Computed values

Formula & Space group & Theory & Bulk modulus [GPa] & experimental value \\
\hline
Tl2Ba5F12 & R-3m, No. 166 & r2SCAN+rVV10 & 40 & - \\
Co5Ga2As2 & R-3m, No. 166 & DFT-r2SCAN & 54 & - \\
Mg5Rh6As6 & Im-3m & DFT-PBEsol & 121 & - \\
Pr2TeSe2 & Pnma, No. 62 & DFT-r2SCAN & 62 & - \\
YBi3O6 & Im-3m, No. 229 & DFT-r2SCAN & 101 & - \\
MgZr12Al3 & Im-3m & DFT-r2SCAN & 97 & - \\
Th2BiSe & R-3m & r2SCAN+rVV10 & 90 & - \\
testibiopalladite (PdSbTe) & - & DFT-r2SCAN & 85 & - \\
Co2NS4 & Pca21, No. 29 & r2SCAN+rVV10 & 57 & - \\
Mg2GeO4 & P4122, No. 91 & DFT-r2SCAN & 168 & Mg2GeO4 (phase not stated): bulk modulus = 179 GPa \\
TiTa2ZnC2 & P63/mmc, No. 194 & DFT-r2SCAN & 198 & - \\
Ti4SnC3 & P63/mmc & DFT-r2SCAN & 186 & - \\
Cd2Ti4N3 & P63mc, No. 186 & DFT-r2SCAN & 159 & - \\
Cs2Mg2RhSb3O12 & P-1, No. 2 & DFT-r2SCAN & 76 & - \\
Mn8AlSi7N16 & I-4, No. 82 & DFT-r2SCAN & 191 & - \\
In19As14Te7 & P31m, No. 157 & r2SCAN+rVV10 & 45 & - \\
Ta7TlTe2 & P4/mmm, No. 123 & r2SCAN+rVV10 & 68 & - \\
Mg2CdSe3 & Cc, No. 9 & r2SCAN+rVV10 & 52 & - \\
La4Os12Ir3As49 & R-3, No. 148 & DFT-PBEsol & 141 & - \\
Lu2Tc3Ge & P63/mmc, No. 194 & DFT-r2SCAN & 165 & - \\
PaCo4Te & R3m & DFT-r2SCAN & 139 & - \\
Y7TiGeW7O32 & P1, No. 1 & r2SCAN+U & 149 & - \\
CrTi5N6 & C2/m, No. 12 & DFT-r2SCAN & 290 & - \\
Ca2Cu2Si & I4/mmm, No. 139 & DFT-r2SCAN & 58 & - \\
NbMoNi6 & P-6m2 & DFT-r2SCAN & 242 & - \\
CuNb3O8 & Cmcm, No. 63 & DFT-r2SCAN & 49 & - \\
RbZr5ON5 & P21/m, No. 11 & DFT-r2SCAN & 178 & - \\
VFeRuAl & F-43m, No. 216 & DFT-r2SCAN & 245 & - \\
Cs2Mn4Se5 & I4/m, No. 87 & r2SCAN+rVV10 & 24 & - \\
Ba5Mg18Ge13 & P-62m, No. 189 & DFT-r2SCAN & 50 & - \\
MoAlGe & Fdd2, No. 43 & DFT-r2SCAN & 175 & - \\
NiZnAs & P-43m, No. 215 & DFT-r2SCAN & 120 & - \\